Relaxed structures from a DFT study of a Si vacancy near the interface of HfO2/SiO2 on Si(001)

They can include metastable forms and reference structures, such as a clean host or a free molecule. Learned potentials proposed many of the starting structures, and made any amorphous part.

A periodic cell (H4Hf33O130Si121), relaxed in r2SCAN:
288
Lattice="10.8885 0 0 0 10.8885 0 1.0762 -0.3654 37.9438" pbc="T T T"
O 2.882 2.692 0.154
O 8.348 8.072 0.214
Si 4.059 3.819 0.299
Si 9.485 9.235 0.277
Si 1.612 1.703 0.425
Si 2.028 7.022 0.377
Si 7.222 6.937 0.51
Si 4.131 9.36 0.458
Si 7.53 1.766 0.577
Si 9.203 3.545 0.63
Si 2.843 0.02 1.648
Si 0.267 8.113 1.565
Si 8.5 -0.016 1.731
Si 5.696 2.743 1.68
Si 3.046 5.429 1.73
Si 8.325 5.348 1.827
Si 5.658 8.156 1.777
Si 0.124 2.726 1.877
Si 4.295 1.341 3.015
Si 9.81 6.757 3.03
Si 1.552 9.491 3.038
Si 1.587 4.12 3.097
Si 7.06 9.534 3.082
Si 9.803 1.254 3.22
Si 6.95 4.059 3.2
Si 4.36 6.76 3.158
Si 5.655 -0.017 4.43
Si 2.952 2.703 4.417
Si 2.936 8.145 4.432
Si 8.428 8.126 4.411
Si 8.372 2.654 4.491
Si 0.242 5.448 4.479
Si 0.272 10.797 4.534
Si 5.665 5.428 4.575
Si 1.623 1.336 5.832
Si 9.756 4.052 5.82
Si 1.599 6.794 5.841
Si 4.311 9.496 5.817
Si 9.757 9.453 5.848
Si 7.011 1.298 5.851
Si 4.282 4.034 5.852
Si 7.078 6.8 5.856
Si 2.974 -0.02 7.205
Si 0.228 2.688 7.189
Si 5.669 2.681 7.197
Si 2.952 5.421 7.202
Si 8.409 5.404 7.216
Si 0.222 8.109 7.218
Si 5.691 8.154 7.215
Si 8.383 10.807 7.208
Si 9.729 1.319 8.547
Si 1.59 9.487 8.541
Si 4.342 1.329 8.583
Si 7.033 4.028 8.569
Si 1.587 4.067 8.553
Si 4.352 6.749 8.575
Si 9.749 6.764 8.605
Si 7.05 9.472 8.646
Si 11.073 -0.07 9.885
Si 2.983 2.733 9.898
Si 11.114 5.404 9.934
Si 2.985 8.142 9.889
Si 5.732 0.027 9.981
Si 8.363 2.656 9.952
Si 5.702 5.369 9.972
Si 8.369 8.042 10.047
Si 1.615 1.3 11.127
Si 1.589 6.813 11.239
Si 4.396 9.471 11.243
Si 9.741 4.023 11.268
Si 9.693 9.521 11.332
Si 4.359 4.021 11.358
Si 6.991 1.425 11.466
Si 7.072 6.569 11.486
Si 3.028 0.029 12.466
Si 11.118 2.587 12.473
Si 2.961 5.471 12.581
Si 11.132 8.18 12.607
Si 5.71 8.093 12.681
Si 8.311 -0.051 12.784
Si 8.488 5.148 12.94
Si 5.721 2.874 12.95
Si 1.584 4.003 13.731
Si 1.639 9.631 13.787
Si 4.317 1.281 13.989
Si 9.728 1.394 13.985
Si 9.848 6.794 13.967
Si 4.162 6.917 14.028
Si 6.982 9.4 14.215
Si 8.773 3.352 14.968
Si 2.657 2.48 15.104
Si 11.123 5.246 15.129
Si 0.514 0.241 15.214
Si 5.734 5.665 15.249
Si 3.23 8.781 15.29
Si 5.096 10.358 15.313
Si 8.221 7.698 15.416
O 7.125 6.449 15.528
O 1.556 1.406 15.68
O 9.996 4.163 15.718
O 7.834 2.836 16.234
H 1.054 5.83 16.216
O 3.081 3.334 16.426
O 11.136 10.269 16.587
H 5.382 -0.129 16.722
O 5.175 5.277 16.709
O 2.422 8.646 16.739
O 8.745 7.979 16.958
Si 1.204 9.372 17.562
Si 7.775 2.804 17.875
Si 2.557 3.39 17.955
O 1.023 3.946 18.042
O 10.008 5.902 17.953
O 6.345 3.485 18.22
Si 5.244 4.657 18.199
Si 9.701 7.474 18.181
O 11.112 8.263 18.207
O 9.181 3.453 18.399
O 7.574 1.386 18.64
O 2.682 1.905 18.562
Si 10.455 4.471 18.589
O 3.727 4.292 18.661
O 1.889 10.27 18.719
O 5.863 5.692 19.285
Si 2.035 0.787 19.518
O 8.939 7.719 19.619
O 11.437 1.347 19.874
O 6.667 10.104 19.872
Si 7.521 0.603 20.073
O 10.667 4.724 20.162
O 9.102 0.322 20.39
Si 6.367 5.258 20.778
O 2.906 0.605 20.859
Si 10.357 1.089 21.023
O 7.816 4.602 21.023
Si 9.182 8.028 21.199
Hf 6.008 8.855 21.232
O 7.002 1.309 21.442
O 5.278 4.211 21.407
O 6.379 6.721 21.499
O 10.37 8.985 21.515
O 3.254 5.81 21.632
Hf 9.693 4.511 21.799
O 10.01 2.47 21.873
O 4.166 8.282 21.871
O 7.848 8.636 22.016
O 2.837 3.196 22.134
O 9.314 6.632 22.073
O 1.56 7.752 22.102
Si 3.88 4.414 22.164
O 10.996 0.319 22.303
Si 3.02 7.236 22.34
O 5.414 10.323 22.49
Hf 3.123 1.085 22.76
O 11.277 4.864 23.107
Hf 0.685 9.277 23.074
Hf 7.566 6.688 23.318
O 2.574 10.002 23.25
Hf 6.576 0.934 23.387
O 4.893 2.005 23.509
O 1.561 1.864 23.687
O 3.832 4.644 23.822
O 6.459 5.054 23.794
Hf 10.417 1.583 23.929
O 8.386 2.03 23.918
O 8.846 4.909 23.926
O 3.344 7.251 24.013
O 5.879 7.662 24.045
Hf 1.83 3.879 24.139
Hf 4.453 9.246 24.068
O 11.457 7.875 24.613
Hf 10.419 6.081 24.699
O 10.636 10.649 24.704
O 8.725 7.5 24.766
O 6.227 10.233 24.795
O 3.706 0.392 25.005
Hf 7.488 3.649 24.986
Hf 5.03 5.967 24.965
O 10.987 3.118 25.229
O 1.372 5.53 25.427
O 6.572 1.729 25.462
Hf 4.539 2.238 25.666
O 2.709 3.051 25.856
O 5.576 4.056 25.908
Hf 2.153 7.366 25.971
O 3.714 8.828 25.972
O 6.699 6.311 26.306
O 3.749 6.073 26.481
O 8.606 9.807 26.48
O 9.789 6.04 26.581
Hf 6.826 -0.191 26.671
O 1.456 0.817 26.821
Hf 8.296 7.627 26.761
O 1.282 9.159 26.835
Hf 10.524 10.458 26.758
O 7.986 3.792 26.878
Hf 3.024 10.517 26.867
O 9.921 1.49 26.998
Hf 0.938 2.757 27.126
O 4.689 0.938 27.302
O 6.482 8.887 27.513
Hf 6.508 4.955 27.876
O 1.938 6.945 28.036
O 9.97 7.986 27.997
O 7.253 1.177 28.126
O 10.382 3.949 28.175
Hf 8.871 2.527 28.348
O 2.239 3.834 28.287
O 4.905 3.718 28.449
Hf 3.377 5.518 28.47
O 8.026 6.206 28.532
Hf 9.958 5.892 28.725
O 5.221 6.445 28.815
O 2.783 9.758 28.829
O 10.628 10.372 28.844
Hf 0.836 8.548 28.95
Hf 5.596 1.909 29.178
O 0.925 1.91 29.328
O 7.301 3.499 29.383
Hf 5.762 8.39 29.355
O 5.404 10.542 29.643
O 3.722 1.546 29.864
O 11.07 6.973 30.088
O 9.271 1.897 30.239
Hf 2.361 3.015 30.173
O 7.373 8.252 30.342
O 2.898 5.156 30.354
Hf 3.594 10.402 30.499
Hf 10.902 0.525 30.558
O 9.547 4.68 30.737
O 4.411 8.518 30.867
O 0.936 9.394 30.858
O 5.861 2.518 31.223
Hf 7.934 3.268 31.375
O 1.946 0.888 31.587
O 1.071 3.719 31.644
Si 7.716 8.437 31.911
O 3.526 3.422 32.038
Si 10.589 4.528 31.956
O 7.082 4.944 32.076
Hf 11.172 7.902 32.123
O 2.406 7.244 32.241
O 9.181 7.878 32.162
O 9.893 0.117 32.253
O 7.471 9.983 32.297
Hf 2.529 5.215 32.444
Si 4.84 2.625 32.499
O 7.83 1.737 32.617
O 11.246 5.849 32.603
O 6.519 7.614 32.738
O 3.206 9.865 32.683
Si 8.424 0.273 32.908
O 4.254 1.147 32.864
O 4.737 5.976 32.929
Hf 4.063 7.985 32.942
Si 2.743 0.503 32.979
O 9.789 3.614 33.07
Si 6.388 5.965 33.086
O 5.441 3.325 33.847
O 11.188 8.727 33.929
O 1.927 0.798 34.306
O 2.455 5.218 34.405
O 8.286 0.084 34.532
O 7.189 5.86 34.507
Si 10 3.452 34.732
O 3.426 7.636 34.802
O 11.523 2.897 35.088
O 3.499 2.538 35.338
O 8.806 2.519 35.257
O 9.643 4.923 35.288
O 9.26 7.471 35.251
Si 5.127 2.794 35.376
Si 2.459 6.467 35.432
Si 10.76 8.139 35.364
O 6.218 1.57 35.507
Si 1.967 1.959 35.452
Si 8.487 6.065 35.481
Si 7.832 1.249 35.557
O 11.836 6.985 35.717
O 5.455 3.78 36.638
O 10.815 9.203 36.624
O 1.88 1.257 36.913
O 2.887 5.896 36.896
O 7.871 5.984 36.985
O 8.173 0.783 37.058
H 10.759 3.608 37.244
H 5.865 9.576 37.2
O 4.129 7.862 37.908

A periodic cell (H4Hf33O130Si121, charge +1, net moment 1 μB), relaxed in r2SCAN:
288
Lattice="10.8885 0 0 0 10.8885 0 1.0762 -0.3654 37.9438" pbc="T T T"
O 2.911 2.719 0.153
O 8.374 8.103 0.209
Si 4.086 3.85 0.282
Si 9.513 9.264 0.259
Si 1.641 1.729 0.412
Si 2.056 7.044 0.366
Si 4.161 9.382 0.416
Si 7.25 6.965 0.492
Si 7.563 1.794 0.56
Si 9.239 3.574 0.601
Si 0.299 8.145 1.541
Si 2.882 0.046 1.611
Si 8.539 0.016 1.711
Si 5.733 2.778 1.656
Si 3.082 5.459 1.716
Si 5.689 8.191 1.746
Si 8.363 5.378 1.793
Si 0.156 2.759 1.855
Si 4.331 1.368 2.977
Si 9.843 6.785 2.994
Si 1.592 9.523 3.001
Si 7.094 9.566 3.048
Si 1.62 4.149 3.07
Si 4.4 6.796 3.128
Si 9.843 1.284 3.193
Si 6.994 4.096 3.166
Si 5.692 0.018 4.389
Si 2.99 2.73 4.379
Si 8.42 2.697 4.449
Si 0.273 5.479 4.441
Si 2.975 8.181 4.393
Si 8.464 8.157 4.369
Si 5.707 5.463 4.537
Si 0.321 10.83 4.497
Si 1.675 1.361 5.799
Si 7.045 1.356 5.787
Si 4.318 4.071 5.804
Si 9.812 4.074 5.792
Si 1.629 6.83 5.783
Si 7.122 6.828 5.814
Si 4.352 9.531 5.777
Si 9.797 9.487 5.794
Si 8.434 -0.007 7.114
Si 5.696 2.717 7.146
Si 2.979 5.463 7.138
Si 3.021 0.009 7.176
Si 0.309 2.721 7.165
Si 8.449 5.423 7.167
Si 0.266 8.144 7.161
Si 5.732 8.184 7.161
Si 9.79 1.35 8.485
Si 1.688 4.097 8.538
Si 7.054 4.06 8.516
Si 4.356 6.79 8.508
Si 9.807 6.778 8.526
Si 1.634 9.507 8.499
Si 7.097 9.561 8.519
Si 4.385 1.373 8.552
Si 11.139 -0.033 9.831
Si 5.77 0.042 9.907
Si 8.399 2.671 9.864
Si 3.099 2.784 9.935
Si 0.286 5.425 9.875
Si 5.689 5.409 9.891
Si 3.015 8.168 9.868
Si 8.437 8.159 9.855
Si 1.649 1.36 11.089
Si 9.751 4.058 11.167
Si 1.656 6.789 11.22
Si 7.022 6.815 11.19
Si 4.402 9.549 11.206
Si 9.791 9.489 11.237
Si 7.098 1.362 11.369
Si 4.531 4.057 11.458
Si 11.089 2.601 12.416
Si 3.083 0.128 12.452
Si 8.456 5.522 12.458
Si 2.958 5.412 12.624
Si 5.722 8.175 12.621
Si 11.202 8.174 12.573
Si 8.386 10.74 12.668
Si 6.058 2.785 12.992
Si 1.711 9.653 13.737
Si 1.486 3.977 13.756
Si 9.793 1.245 13.88
Si 9.76 6.85 13.872
Si 4.141 6.995 13.948
Si 4.403 1.366 14.006
Si 7.009 9.449 14.173
Si 8.396 2.827 14.899
Si 10.704 5.058 14.962
Si 2.662 2.513 15.113
Si 0.577 0.195 15.204
O 9.363 4.099 15.266
Si 3.273 8.844 15.283
Si 5.139 10.412 15.31
Si 8.246 7.799 15.426
Si 5.569 6.143 15.52
O 1.614 1.369 15.653
O 7.075 6.625 15.682
H 11.338 5.489 16.214
O 7.82 2.257 16.311
O 3.052 3.363 16.444
O 11.177 10.236 16.572
H 5.455 -0.121 16.722
O 2.471 8.661 16.722
O 4.964 5.611 16.88
O 8.85 8.047 16.931
Si 1.243 9.354 17.573
O 6.325 3.615 17.836
Si 7.701 2.745 17.873
Si 2.513 3.379 17.979
O 0.975 3.939 18.036
O 9.95 5.897 17.998
Si 5.195 4.697 18.223
Si 9.729 7.486 18.199
O 11.175 8.216 18.2
O 9.125 3.453 18.257
O 2.627 1.889 18.564
Si 10.395 4.447 18.598
O 3.71 4.245 18.695
O 1.902 10.258 18.731
O 7.361 1.533 18.867
O 5.886 5.595 19.357
Si 2.02 0.771 19.556
O 8.946 7.764 19.611
O 11.413 1.303 19.91
O 6.618 10.117 19.955
Si 7.461 0.613 20.204
O 10.597 4.628 20.17
O 9.063 0.344 20.386
O 2.9 0.603 20.887
Si 6.362 5.208 20.867
Si 10.327 1.066 21.064
O 7.801 4.532 21.08
Si 9.17 8.019 21.211
Hf 5.98 8.847 21.313
O 5.259 4.166 21.468
O 6.376 6.693 21.533
O 10.368 8.963 21.526
O 7.003 1.281 21.594
O 3.243 5.782 21.662
O 9.993 2.444 21.921
Hf 9.68 4.481 21.857
O 4.134 8.256 21.857
O 7.846 8.621 22.043
O 9.287 6.605 22.055
O 1.537 7.717 22.137
O 2.821 3.169 22.181
Si 3.86 4.39 22.215
O 10.948 0.285 22.342
Si 3.003 7.214 22.364
O 5.369 10.315 22.566
Hf 3.124 1.058 22.809
O 11.273 4.847 23.135
Hf 0.666 9.248 23.109
O 2.552 9.976 23.279
Hf 7.569 6.686 23.354
Hf 6.555 0.898 23.512
O 4.877 1.995 23.583
O 1.547 1.825 23.72
O 6.455 5.05 23.813
O 3.811 4.633 23.864
Hf 10.402 1.55 23.98
O 8.377 2.011 23.989
O 8.841 4.898 23.95
O 3.338 7.242 24.036
O 5.868 7.66 24.049
Hf 4.42 9.23 24.13
Hf 1.814 3.846 24.176
O 11.451 7.847 24.647
Hf 10.417 6.055 24.744
O 10.623 10.611 24.74
O 8.731 7.489 24.794
O 6.205 10.193 24.873
O 3.693 0.362 25.04
Hf 7.477 3.638 25.017
Hf 5.025 5.956 24.987
O 10.977 3.101 25.258
O 6.561 1.706 25.534
O 1.368 5.503 25.464
Hf 4.527 2.226 25.726
O 2.694 3.025 25.891
O 5.567 4.041 25.922
Hf 2.143 7.341 26.007
O 3.704 8.8 26.024
O 6.697 6.29 26.318
O 3.746 6.054 26.506
O 8.587 9.792 26.521
O 9.78 6.016 26.616
Hf 6.801 -0.223 26.747
O 1.441 0.795 26.848
Hf 8.288 7.613 26.794
Hf 10.507 10.435 26.796
O 7.981 3.777 26.903
O 1.268 9.137 26.865
Hf 3.004 10.495 26.906
O 9.91 1.472 27.022
Hf 0.927 2.735 27.163
O 4.679 0.902 27.341
O 6.483 8.837 27.549
Hf 6.502 4.938 27.899
O 9.961 7.969 28.023
O 1.931 6.922 28.066
O 7.253 1.154 28.178
O 10.376 3.931 28.202
O 2.236 3.811 28.315
Hf 8.864 2.51 28.376
O 4.901 3.68 28.448
Hf 3.368 5.495 28.493
O 8.014 6.196 28.553
Hf 9.946 5.872 28.758
O 5.216 6.408 28.843
O 2.765 9.739 28.86
O 10.615 10.354 28.876
Hf 0.828 8.531 28.978
Hf 5.593 1.895 29.207
O 0.922 1.889 29.347
O 7.297 3.491 29.404
Hf 5.764 8.35 29.39
O 5.402 10.502 29.655
O 3.724 1.522 29.894
O 11.063 6.956 30.113
Hf 2.357 2.99 30.2
O 9.271 1.893 30.267
O 2.903 5.131 30.379
O 7.38 8.228 30.37
Hf 3.597 10.377 30.519
Hf 10.9 0.509 30.587
O 9.542 4.677 30.748
O 4.402 8.488 30.887
O 0.929 9.379 30.884
O 5.857 2.51 31.238
Hf 7.931 3.259 31.397
O 1.945 0.875 31.608
O 1.063 3.704 31.659
Si 7.715 8.425 31.939
Si 10.584 4.519 31.965
O 3.515 3.401 32.067
O 7.08 4.94 32.084
Hf 11.17 7.884 32.14
O 9.178 7.867 32.201
O 9.887 0.109 32.277
O 2.403 7.227 32.26
O 7.465 9.972 32.315
Si 4.838 2.611 32.514
Hf 2.523 5.2 32.463
O 7.818 1.727 32.638
O 11.242 5.832 32.624
O 3.211 9.852 32.697
O 6.509 7.606 32.759
Si 8.415 0.263 32.924
O 4.261 1.131 32.886
O 4.734 5.96 32.95
Si 2.748 0.489 32.994
Hf 4.063 7.969 32.959
O 9.775 3.604 33.074
Si 6.384 5.954 33.098
O 5.453 3.32 33.85
O 11.211 8.725 33.936
O 1.936 0.79 34.322
O 2.447 5.209 34.425
O 8.28 0.076 34.549
O 7.199 5.852 34.513
Si 9.999 3.449 34.732
O 3.426 7.631 34.82
O 11.524 2.894 35.083
O 3.505 2.548 35.343
O 8.808 2.52 35.27
O 9.653 4.923 35.289
O 9.273 7.476 35.254
Si 1.974 1.966 35.448
Si 5.133 2.802 35.377
Si 2.458 6.463 35.443
Si 10.773 8.143 35.366
O 6.218 1.575 35.531
Si 8.5 6.069 35.474
Si 7.832 1.249 35.563
O 11.84 6.988 35.745
O 5.469 3.807 36.624
O 10.832 9.229 36.61
O 1.893 1.274 36.917
O 2.898 5.894 36.906
O 7.888 5.999 36.982
O 8.182 0.784 37.065
H 10.808 3.641 37.222
H 5.892 9.589 37.154
O 4.158 7.879 37.887

A periodic cell (H4Hf33O130Si121, charge +1, net moment 1 μB), relaxed in r2SCAN:
288
Lattice="10.8885 0 0 0 10.8885 0 1.0762 -0.3654 37.9438" pbc="T T T"
O 2.881 2.749 0.15
O 8.344 8.133 0.203
Si 9.491 9.285 0.238
Si 4.064 3.873 0.264
Si 1.617 1.751 0.4
Si 2.033 7.063 0.35
Si 4.132 9.406 0.393
Si 7.546 1.82 0.545
Si 7.228 6.986 0.475
Si 9.216 3.601 0.584
Si 0.274 8.166 1.522
Si 2.857 0.07 1.594
Si 5.709 2.804 1.635
Si 8.523 0.043 1.695
Si 3.063 5.483 1.701
Si 5.662 8.215 1.722
Si 0.13 2.785 1.839
Si 8.338 5.403 1.78
Si 4.303 1.397 2.952
Si 1.592 4.18 3.049
Si 9.815 6.815 2.976
Si 1.563 9.549 2.982
Si 7.064 9.598 3.019
Si 6.957 4.128 3.147
Si 4.372 6.827 3.112
Si 9.821 1.315 3.183
Si 8.435 8.195 4.342
Si 5.658 0.046 4.362
Si 8.379 2.724 4.423
Si 2.962 2.76 4.353
Si 0.244 5.509 4.42
Si 2.941 8.207 4.375
Si 0.301 -0.033 4.486
Si 5.675 5.498 4.526
Si 1.656 1.397 5.784
Si 7.007 1.379 5.76
Si 4.276 4.104 5.783
Si 9.763 4.11 5.753
Si 1.596 6.863 5.769
Si 7.093 6.881 5.791
Si 9.768 9.515 5.776
Si 4.317 9.566 5.755
Si 8.393 0.017 7.089
Si 0.244 2.748 7.113
Si 5.666 2.751 7.113
Si 2.933 5.488 7.125
Si 8.425 5.48 7.131
Si 5.679 8.223 7.146
Si 2.997 0.028 7.172
Si 0.232 8.174 7.152
Si 4.38 1.42 8.549
Si 9.734 1.379 8.453
Si 1.582 4.128 8.481
Si 7.015 4.12 8.454
Si 4.315 6.827 8.491
Si 9.774 6.813 8.523
Si 1.588 9.549 8.498
Si 7.091 9.583 8.521
Si 11.053 -0.01 9.821
Si 2.96 2.783 9.829
Si 8.361 2.753 9.768
Si 5.729 0.021 9.899
Si 5.666 5.448 9.85
Si 11.112 5.442 9.881
Si 2.971 8.201 9.851
Si 8.384 8.158 9.871
Si 1.569 1.375 11.065
Si 4.361 4.06 11.243
Si 9.673 4.069 11.17
Si 1.6 6.826 11.203
Si 6.996 6.809 11.223
Si 4.385 9.547 11.223
Si 9.665 9.566 11.244
Si 2.957 0.073 12.404
Si 11.042 2.636 12.408
Si 8.339 5.437 12.564
Si 2.976 5.481 12.612
Si 5.677 8.155 12.641
Si 11.085 8.174 12.591
Si 8.23 -0.067 12.693
Si 5.681 2.652 12.66
Si 1.509 4.026 13.684
Si 1.666 9.582 13.738
Si 4.277 1.275 13.936
Si 9.733 1.297 13.866
Si 9.731 6.787 13.928
Si 7.019 4.063 13.993
Si 4.241 6.896 14.046
Si 6.979 9.448 14.175
Si 0.53 0.15 15.147
Si 2.59 2.509 15.058
Si 10.94 5.16 15.08
Si 8.731 2.931 15.193
Si 3.258 8.746 15.24
Si 5.831 5.72 15.307
Si 5.075 10.371 15.274
Si 8.24 7.793 15.475
O 1.513 1.386 15.563
O 9.848 4.051 15.659
O 7.069 6.691 15.736
H 0.85 5.781 16.158
O 3.026 3.31 16.392
O 8.19 2.147 16.514
O 11.18 10.222 16.545
H 5.352 -0.08 16.67
O 5.091 5.377 16.708
O 2.458 8.622 16.687
O 8.887 8.062 16.955
Si 1.257 9.344 17.545
O 6.481 3.538 17.833
Si 7.855 2.695 18.01
Si 2.576 3.359 17.956
O 10.022 5.89 17.972
O 1.058 3.964 18.069
Si 5.312 4.619 18.12
Si 9.767 7.474 18.208
O 11.198 8.229 18.22
O 2.664 1.867 18.54
O 9.221 3.451 18.488
O 3.825 4.176 18.621
Si 10.493 4.478 18.654
O 1.944 10.249 18.686
O 7.414 1.499 18.972
O 5.951 5.543 19.279
Si 2.059 0.749 19.529
O 8.985 7.717 19.627
O 11.45 1.278 19.888
O 6.659 10.061 19.979
O 10.718 4.741 20.215
Si 7.523 0.534 20.257
O 9.125 0.26 20.408
Si 6.39 5.181 20.805
O 2.932 0.574 20.866
Si 10.379 1.031 21.052
O 7.833 4.519 21.064
Si 9.193 7.986 21.224
Hf 5.992 8.799 21.326
O 5.283 4.151 21.43
O 6.389 6.659 21.492
O 10.374 8.945 21.555
O 7.081 1.197 21.651
O 3.251 5.75 21.656
Hf 9.713 4.46 21.837
O 10.023 2.416 21.89
O 4.139 8.224 21.854
O 9.318 6.576 22.074
O 1.544 7.687 22.143
O 7.86 8.573 22.054
O 2.855 3.134 22.16
Si 3.889 4.36 22.191
O 11.021 0.272 22.332
Si 3.01 7.18 22.361
O 5.376 10.282 22.577
Hf 3.152 1.029 22.788
O 11.292 4.809 23.139
Hf 0.687 9.226 23.114
Hf 7.581 6.641 23.333
O 2.576 9.95 23.278
Hf 6.577 0.845 23.543
O 4.904 1.959 23.583
O 1.586 1.806 23.721
O 3.837 4.598 23.846
O 6.469 5.011 23.811
O 8.859 4.861 23.941
Hf 10.432 1.533 23.959
O 8.406 1.981 24.002
O 3.346 7.208 24.036
O 5.876 7.621 24.019
Hf 4.428 9.196 24.129
Hf 1.843 3.822 24.17
Hf 10.429 6.028 24.732
O 11.46 7.824 24.652
O 10.636 10.596 24.731
O 8.73 7.45 24.783
O 6.216 10.144 24.892
O 3.712 0.332 25.046
Hf 7.5 3.605 25.008
Hf 5.037 5.924 24.977
O 11 3.069 25.253
O 6.58 1.669 25.545
O 1.379 5.476 25.46
Hf 4.541 2.199 25.72
O 2.714 3.006 25.893
O 5.585 4.011 25.921
Hf 2.153 7.313 26.005
O 3.713 8.769 26.027
O 6.698 6.272 26.313
O 3.758 6.022 26.501
O 8.6 9.768 26.517
O 9.79 5.992 26.605
Hf 6.816 -0.249 26.758
O 1.453 0.774 26.847
Hf 8.297 7.586 26.78
Hf 10.519 10.418 26.787
O 7.994 3.756 26.899
O 1.278 9.117 26.862
Hf 3.016 10.472 26.9
O 9.923 1.451 27.028
Hf 0.937 2.713 27.155
O 4.687 0.886 27.346
O 6.497 8.81 27.554
Hf 6.508 4.916 27.886
O 9.973 7.944 28.014
O 1.939 6.898 28.064
O 7.264 1.131 28.188
O 10.388 3.912 28.199
O 2.242 3.788 28.316
Hf 8.874 2.494 28.372
O 4.905 3.664 28.445
Hf 3.378 5.47 28.487
O 8.022 6.173 28.542
Hf 9.955 5.854 28.745
O 5.223 6.387 28.842
O 2.771 9.716 28.858
O 10.619 10.332 28.87
Hf 0.835 8.512 28.97
Hf 5.597 1.877 29.199
O 0.926 1.866 29.346
O 7.299 3.471 29.398
Hf 5.769 8.326 29.386
O 5.406 10.48 29.651
O 3.729 1.505 29.897
O 11.067 6.94 30.11
Hf 2.358 2.969 30.198
O 9.276 1.879 30.268
O 2.905 5.114 30.376
O 7.385 8.21 30.368
Hf 3.601 10.359 30.513
Hf 10.9 0.49 30.58
O 9.54 4.664 30.739
O 4.405 8.469 30.886
O 0.931 9.364 30.878
O 5.857 2.497 31.234
Hf 7.93 3.245 31.387
O 1.946 0.861 31.605
O 1.061 3.69 31.653
Si 7.715 8.41 31.936
Si 10.582 4.506 31.955
O 3.51 3.384 32.067
O 7.078 4.928 32.076
Hf 11.169 7.869 32.127
O 9.177 7.85 32.204
O 9.886 0.094 32.276
O 2.4 7.214 32.255
O 7.464 9.957 32.316
Si 4.837 2.599 32.507
Hf 2.52 5.187 32.453
O 7.816 1.715 32.635
O 11.24 5.818 32.618
O 3.215 9.84 32.696
O 6.506 7.593 32.754
Si 8.414 0.251 32.919
O 4.262 1.121 32.893
O 4.73 5.945 32.945
Hf 4.062 7.956 32.948
Si 2.75 0.477 32.989
O 9.769 3.596 33.066
Si 6.38 5.941 33.088
O 5.45 3.316 33.84
O 11.211 8.719 33.923
O 1.933 0.783 34.316
O 2.437 5.203 34.421
O 8.272 0.072 34.547
O 7.194 5.841 34.504
Si 9.991 3.446 34.72
O 3.422 7.625 34.814
O 11.515 2.891 35.074
O 9.268 7.475 35.245
O 3.497 2.546 35.337
O 8.8 2.52 35.266
O 9.648 4.92 35.282
Si 1.964 1.965 35.433
Si 5.123 2.803 35.365
Si 2.449 6.461 35.43
Si 10.767 8.143 35.35
O 6.209 1.578 35.53
Si 8.495 6.066 35.46
Si 7.822 1.25 35.552
O 11.833 6.991 35.744
O 5.453 3.817 36.608
O 10.817 9.237 36.591
O 1.874 1.282 36.908
O 2.886 5.897 36.9
O 7.879 6.006 36.969
O 8.169 0.791 37.06
H 5.86 9.614 37.131
H 10.794 3.675 37.211
O 4.125 7.905 37.872
